an extra Ni atom in amorphous La2Si2O7, charge +3, Fermi level at mid-gap, mean over cells' lowest sites
functional: r2SCAN+rVV10 on r2SCAN geometries
remark: not checked against measurements; a learned potential made the glass; the glass settled further in some cells
solution energy relative to bulk Ni: 2.89 eV
solution energy relative to a free nickel atom: -1.96 eV

reaction Ni(Me-amd)2* → Ni(CH3NC(CH3)NCH2)(Me-amd)* + H* on Al-terminated Ni2Al3(10-11), Me-amd: N,N'-dimethylacetamidinate
functional: optB88-vdW//rev-vdW-DF2
remark: the same calculation in rev-vdW-DF2 missed its lab check; the barrier may be too low, as DFT didn't follow the whole path
barrier height from the adsorbed reactant to the transition state: 1.32 eV
transition-state energy relative to the gas-phase reactant: -4.24 eV

2H-stacked MoSe2 (P63/mmc) in which fluorine substitutes for 2.08% of the selenium atoms (impurity density 6.7×10²⁰ cm⁻³), bulk layered crystal, periodic array of neutral dopants, at the undoped r2SCAN+rVV10 lattice, site symmetry m
functional: r2SCAN+rVV10
remark: not checked against measurements; another form is close in energy, and other methods may prefer it
average F nearest-neighbor distance: 2.335 angstrom
d_min(F–NN): 2.165 angstrom
max. F NN distance: 2.676 angstrom
displacement of the F atom from its ideal lattice site: 0.47 angstrom
supercell magnetic moment per dopant atom: 1 μB
average bond length of the replaced host atom before doping: 2.530 angstrom

amorphous oxide with a metal composition of In:Ga:Zn = 5:1:6, O atom (bonded to 2 In and 1 Zn; to 3 In and 1 Zn without the defect; 2.70 Å from the defect) at an O vacancy (charge +2; the missing O was bonded to 2 In and 2 Zn; nearest metals Zn at 2.1 Å, In at 2.2 Å, In at 2.3 Å, Zn at 2.4 Å and Zn at 3.2 Å)
functional: LAK on r2SCAN geometries
remark: such values missed their lab check; a learned potential made the glass
¹⁷O quadrupolar coupling constant C_Q: 4.04 MHz

amorphous SiO2 at a free-OH density of 1.4 nm⁻², reaction Si(hfac)3* + Hhfac(g) → Si(hfac)4* + H* (on O) at a top Si atom (originally bonded to 4 O), A = 1.45 nm² per surface cell
functional: r2SCAN+rVV10
remark: not checked against measurements; a state is an ion pair, not a neutral adsorbed molecule; a state may be metastable; another Si also takes a fifth neighbour, which the equation doesn't show; crowded by its periodic images; one patch of a glass that a learned potential made; the site is in a strained three-membered ring; the surface is metastable, as it has a lower form
reaction energy of the ligand's uptake: 0.10 eV

a Ga vacancy near the interface of Al2SiO5 on GaN(0001), 0.8 Å into the GaN from interface 1, the Ga face, (0001), of GaN against Al2SiO5, at a site bonded to 3 N + 1 O
functional: hybrid DFT (HSE06)
remark: one site in one model; this method missed its lab check
A_iso(14N) of the atom with the highest spin population, q = -1: 17.9 MHz

Si3N4 on the polar faces of Al0.25Ga0.75N, N atom (bonded to 2 Al at 1.76 to 1.83 Å and 1 Ga at 1.89 Å; 2.8 Å from the defect's centre; 1.2 Å into the Al0.25Ga0.75N from the interface at the N face (000-1) of Al0.25Ga0.75N) at an N vacancy (charge +3; 3.3 Å into the Al0.25Ga0.75N from the interface at the N face (000-1) of Al0.25Ga0.75N) in a stack
functional: r2SCAN ΔSCF on HSE06 geometries
remark: atoms' shifts narrowly missed their lab check; one small model of the interface; not converged with the cell's size
N 1s binding energy shift referenced to the average in the interior of defect-free Al0.25Ga0.75N: -0.13 eV

amorphous indium-gallium oxide (1:5 In:Ga), O atom (bonded to 2 In and 1 Ga; 3.05 Å from the defect) at an O vacancy holding one H (charge -1; as H on metal; the missing O was bonded to 1 In and 2 Ga; nearest metals Ga at 1.7 Å, In at 1.8 Å, Ga at 2.2 Å, Ga at 3.2 Å and Ga at 3.3 Å)
functional: DFT (r2SCAN)
remark: such values missed their lab check; a learned potential made the glass; metals trap two of the electrons, and in HSE06 such forms are almost never as stable as charge +1
¹⁷O quadrupolar coupling constant C_Q: 4.78 MHz
asymmetry parameter η of the electric field gradient tensor: 0.55

near-interface Si vacancy, ZrO2/SiO2 on (001) Si, 7.2 Å into the silicon beneath its SiO2-covered top (001) surface (interface 1), position bonded to 4 Si
functional: hybrid DFT (HSE06)
remark: one site in one model
net spin moment of the cell at charge +2: 0.00 μB
smallest Si-Si interatomic distance across the vacant site (charge state +2): 3.73 angstrom

Cl/Si(100)-(2×1) (1 ML, one Cl per dimer atom), O atom (in C4H12O4Ti; bonded to C and Ti; O-C 1.40 Å, O-Ti 1.77 Å) of reacted Ti(OMe)4 (turned into C4H12ClO4Ti (with Cl from the slab, on Si)), θ = 0.85 nm⁻²
functional: HSE06 ΔSCF on r2SCAN+rVV10 geometries
remark: its lab check passed, but had no case like this; other products may be lower
E_B(O 1s) (adsorbate-free surface E_vac = 0, calibrated to one experimental line): 537.03 eV

bare Mo(110), ordered monolayer of the thiol C11H25NS (R-SH → RS* + ½ H2, R = 11-aminoundecyl), 4.77 molecules per nm², 1 per cell
functional: rev-vdW-DF2
remark: this kind of calculation missed its lab check; such changes were mostly too negative
ΔΦ: -2.18 eV

borophosphosilicate glass (BPSG) with 3 B and 2 P atoms per 14 Si atoms (Si28B6P4O75 cell), reaction Si-O + H2S → Si-SH + H-O of one molecule with one Si-O bond, at one typical 1.61 Å bond of the attacked SiO4 unit, leaving O shared by 2 Si with a bond angle of 150°, molecule adjacent prior to reaction
functional: r2SCAN+rVV10
remark: the glass is a bond-switching model
Bader charge on the attacked Si atom: 3.27 e
partial charge (Bader) on the leaving O: -1.63 e
Bader charge of the sulfur from the molecule: 0.09 e
QTAIM charge of the transferred H atom: -0.04 e